At the r²SCAN with HSE06 band edges level, Ge incorporated on the P sublattice (Ge(P)) in zuktamrurite (FeP2) (defect formation energy minimized over growth conditions) shows an E_form (E_F at midgap) of 1.21 eV. At the DFT (r2SCAN) level, Mg3Ni20P6 in No. 225 shows a formation energy of -0.48 eV/atom.